HSE06-D3(BJ)//r2SCAN+rVV10 predicts that the reaction [C6H6N]* + MoO2Cl2 → Cl* + [C6H6N]MoO2Cl at a full inhibitor layer of aniline (bound by aniline + OH* → C6H6N* + H2O; 4.5 per nm²) on a-Al2O3 (7.2 OH/nm²) (1.11 nm² cell) (remark: not checked against measurements; from a constrained structure, not a true saddle; one patch of a glass that a learned potential made; the constraint may raise the top; the slab has a lower form) has a saddle-point energy relative to the isolated reactants of 1.01 eV and a transition-state energy relative to the adsorbed state of 1.39 eV. DFT-LDA gives tetragonal (P42/nmc) Hf0.5Zr0.5O2 doped with W on 6.25% of the cation sites and charge-compensating vacancies on 3.12% of the cation sites (stress-free, one quasi-random Zr15Hf14W2O64 cell) (remark: the same calculation in r2SCAN+rVV10 missed its lab check; the tetragonal cell is distorted, and is tetragonal only on average) an energy above the polar orthorhombic phase (Pca2_1) of 16.7 meV per formula unit.